Simulation summary

[r²SCAN] near-interface Si dangling-bond defect (three C neighbors) in the polar-face SiO2/4H-SiC stack after substitution of Sb for the undercoordinated atom, 0.8 Å inside 4H-SiC from interface 1, SiO2/4H-SiC on the (0001) Si face (remark: one site in one model; not checked against measurements): passivation reaction energy (negative if exothermic) exchanging atoms with rhombohedral Sb and Si (Fermi level at mid-gap of 4H-SiC) = 0.97 eV